[HSE06 hybrid DFT] BaCu2SnSe4 (Ama2), In substituting for Sn, 1 in 4 (remark: doubtful: a missing or small moment may come from starting with too little spin, or none): computed gap between the highest occupied and lowest unoccupied levels = 0.000 eV
[r2SCANh] rock-salt tin telluride (Fm-3m, No. 225) (remark: doubtful): computed gap between the highest occupied and lowest unoccupied levels = 0.164 eV